DFT results

bare InAs(110), reaction Al(CH3)3(g) → Al(CH3)2* + CH3* (dissociative adsorption; Al(CH3)2 goes to the As atom and CH3 to the In atom) at two bonded surface atoms (bare In and bare As), A = 1.57 nm² per surface cell / r²SCAN+rVV10 / Bader charge of the reacting As atom at the transition state: -1.27 e / Bader charge of the reacting In atom at the transition state: 0.92 e / Bader charge of the reacting Al atom at the transition state: 2.29 e / Bader charge of the reacting C atom at the transition state: -0.45 e
amorphous HfO2 with 6.7 OH/nm², reaction [C4H12NSi]* + Ru(tmm)(CO)3 → [C4H12NSi]Ru(tmm)(CO)2* + CO (Ru(tmm)(CO)3 = tricarbonyl(trimethylenemethane)ruthenium) at a full inhibitor layer of bis(dimethylamino)dimethylsilane (bound by SiMe2(NMe2)2 + H* → SiC4H12N* + C2H7N; 1.7 per nm²), cell footprint 1.19 nm², gas pressure set to 10 Pa / transition-state theory on optB88-vdW//r²SCAN+rVV10 (remark: not checked against measurements; an unconfirmed saddle; one patch of a glass that a learned potential made; with estimated vibrations) / log10 of net reaction events per site per second at 150 °C, disregarding competing reactions: -16.4 / log10 of net reaction events per site per second at 250 °C, disregarding competing reactions: -13.4 / log10 of net reaction events per site per second at 350 °C, disregarding competing reactions: -11.3